First-principles data

Formula, System, Method, Remark, Result
bare Ru(0001) substrate, "ordered monolayer of the alcohol C12H26O (R-OH → RO* + ½ H2, R = dodecyl), areal density 4.54 nm⁻², 2-molecule supercell", rev-vdW-DF2, not checked against measurements, "per-molecule reaction energy ΔE_r (from the uncoated surface and gaseous reactant, ΔE_r < 0 favorable) -1.71 eV; reaction energy per unit area relative to the uncoated surface and gas-phase molecules (negative = favorable) -7.8 eV/nm²; work function of the bare surface 5.34 eV"
pristine TiN(100), "ordered monolayer of the thiol C12H10S (R-SH → RS* + ½ H2, R = biphenyl-4-yl), areal density 3.2 nm⁻², 2-molecule supercell", rev-vdW-DF2, not checked against measurements, "per-molecule reaction energy ΔE_r (from the uncoated surface and gaseous reactant, ΔE_r < 0 favorable) -2.04 eV; reaction energy per unit area relative to the uncoated surface and gas-phase molecules (negative = favorable) -6.5 eV/nm²; work function of the bare surface 3.19 eV"
bare (001) surface of the monoclinic polymorph of HfO2, "ordered monolayer of the thiol C2H6S (R-SH → RS* + H*, R = ethyl, H* on a surface anion), areal density 2.53 nm⁻², 2-molecule supercell", rev-vdW-DF2, not checked against measurements, "per-molecule reaction energy ΔE_r (from the uncoated surface and gaseous reactant, ΔE_r < 0 favorable) -1.77 eV; reaction energy per unit area relative to the uncoated surface and gas-phase molecules (negative = favorable) -4.5 eV/nm²"
"TiO2 (anatase, (101) surface, no adsorbates)", "ordered monolayer of the thiol C12H26S (R-SH → RS* + H*, R = dodecyl, H* on a surface anion), areal density 3.45 nm⁻², 2-molecule supercell", rev-vdW-DF2, "not checked against measurements; protons moved, so the layer isn't quite the equation's product", "per-molecule reaction energy ΔE_r (from the uncoated surface and gaseous reactant, ΔE_r < 0 favorable) -1.67 eV; reaction energy per unit area relative to the uncoated surface and gas-phase molecules (negative = favorable) -5.8 eV/nm²"
bare Co(0001), "ordered monolayer of the phosphonic acid C2H7O3P (R-PO(OH)2 → RPO3H* + ½ H2, R = ethyl), 4.76 molecules per nm², 1 per cell", optB88-vdW on rev-vdW-DF2 geometries, not checked against measurements, "per-molecule reaction energy ΔE_r (from the uncoated surface and gaseous reactant, ΔE_r < 0 favorable) -2.02 eV"
bare W(110) substrate, "ordered monolayer of the amine C12H27N (R-NH2 → RNH2*, R = dodecyl), areal density 4.72 nm⁻², 1-molecule supercell", rev-vdW-DF2, not checked against measurements, "per-molecule reaction energy ΔE_r (from the uncoated surface and gaseous reactant, ΔE_r < 0 favorable) -2.06 eV; reaction energy per unit area relative to the uncoated surface and gas-phase molecules (negative = favorable) -9.7 eV/nm²; work function of the bare surface 5.07 eV"
bare Cu(111) substrate, "ordered monolayer of the alkyne C14H26 (R-C≡CH → RCC* + ½ H2, R = dodecyl), areal density 3.64 nm⁻², 1-molecule supercell", rev-vdW-DF2, not checked against measurements, "per-molecule reaction energy ΔE_r (from the uncoated surface and gaseous reactant, ΔE_r < 0 favorable) -1.65 eV; reaction energy per unit area relative to the uncoated surface and gas-phase molecules (negative = favorable) -6.0 eV/nm²; work function of the bare surface 5.07 eV"
pristine Cu2O(111), "ordered monolayer of the sulfonic acid C12H26O3S (R-SO3H → RSO3* + H*, R = dodecyl, H* on a surface anion), areal density 3.23 nm⁻², 1-molecule supercell", BEEF-vdW on rev-vdW-DF2 geometries, not checked against measurements; a non-stoichiometric surface may be more stable; includes a rearrangement of the surface, "per-molecule reaction energy ΔE_r (from the uncoated surface and gaseous reactant, ΔE_r < 0 favorable) -2.76 eV"
bare Mo(110) substrate, "ordered monolayer of the thiol C12H26S (R-SH → RS* + ½ H2, R = dodecyl), areal density 4.09 nm⁻², 2-molecule supercell", BEEF-vdW on rev-vdW-DF2 geometries, not checked against measurements, "per-molecule reaction energy ΔE_r (from the uncoated surface and gaseous reactant, ΔE_r < 0 favorable) -2.94 eV; work function of the bare surface 4.80 eV"
bare (001) surface of the monoclinic polymorph of WO3, "ordered monolayer of the carboxylic acid C11H5F17O2 (R-COOH → RCOO* + H*, R = 1H,1H,2H,2H-perfluorodecyl, H* on a surface anion), areal density 1.84 nm⁻², 1-molecule supercell", r2SCAN+rVV10 on rev-vdW-DF2 geometries, "not checked against measurements; protons moved, so the layer isn't quite the equation's product", "per-molecule reaction energy ΔE_r (from the uncoated surface and gaseous reactant, ΔE_r < 0 favorable) -2.22 eV"
bare Pt(111) substrate, "ordered monolayer of the thiol C18H38S (R-SH → RS* + ½ H2, R = octadecyl), areal density 5 nm⁻², 1-molecule supercell", rev-vdW-DF2, not checked against measurements, "per-molecule reaction energy ΔE_r (from the uncoated surface and gaseous reactant, ΔE_r < 0 favorable) -2.81 eV; reaction energy per unit area relative to the uncoated surface and gas-phase molecules (negative = favorable) -14.0 eV/nm²; work function of the bare surface 5.99 eV"
"Al2O3(0001) (α phase, clean surface)", "ordered monolayer of the amine C6H7N (R-NH2 → RNH2*, R = phenyl), areal density 5.11 nm⁻², 2-molecule supercell", BEEF-vdW on rev-vdW-DF2 geometries, not checked against measurements, "per-molecule reaction energy ΔE_r (from the uncoated surface and gaseous reactant, ΔE_r < 0 favorable) -0.95 eV"
α-quartz SiO2(0001) slab with a geminal hydroxyl coverage of 9.7 OH/nm², "ordered monolayer of the aminosilane C16H37NSi (O-H* + R-SiMe2(NMe2) → O-SiMe2R* + HNMe2, R = dodecyl), areal density 3.25 nm⁻², 2-molecule supercell", r2SCAN+rVV10 on rev-vdW-DF2 geometries, not checked against measurements, "per-molecule reaction energy ΔE_r (from the uncoated surface and gaseous reactant, ΔE_r < 0 favorable) -1.09 eV"
β-Si3N4(0001) surface bearing 6.0 OH and 6.0 NH per square nanometer, "ordered monolayer of the silanetriol C11H26O3Si (O-H* + R-Si(OH)3 → O-Si(OH)2R* + H2O, R = undecyl), areal density 2 nm⁻², 1-molecule supercell", rev-vdW-DF2, not checked against measurements; the silanes aren't cross-linked, "per-molecule reaction energy ΔE_r (from the uncoated surface and gaseous reactant, ΔE_r < 0 favorable) -1.45 eV; reaction energy per unit area relative to the uncoated surface and gas-phase molecules (negative = favorable) -2.9 eV/nm²"
bare Au(111) substrate, "ordered monolayer of the alkyne C20H38 (R-C≡CH → RCC* + ½ H2, R = octadecyl), areal density 5.49 nm⁻², 2-molecule supercell", BEEF-vdW on rev-vdW-DF2 geometries, not checked against measurements; without the herringbone reconstruction, "per-molecule reaction energy ΔE_r (from the uncoated surface and gaseous reactant, ΔE_r < 0 favorable) -0.45 eV; work function of the bare surface 5.37 eV"
bare Ta(110) substrate, "ordered monolayer of the carboxylic acid C13H26O2 (R-COOH → RCOO* + ½ H2, R = dodecyl), areal density 4.35 nm⁻², 1-molecule supercell", BEEF-vdW on rev-vdW-DF2 geometries, "not checked against measurements; a carboxylate has bent over, and binds through its carbon too", "per-molecule reaction energy ΔE_r (from the uncoated surface and gaseous reactant, ΔE_r < 0 favorable) -3.66 eV"